Calculated properties

At the r²SCAN level, PdSr₂O₄ (space group Cmmm) shows an effective mass of electrons of 1.87 mₑ.
At the r2SCAN+D3(BJ) level, PtSSe (space group P3m1) (at 2 GPa) shows a relative change in volume ΔV/V_0 of -5.920 %.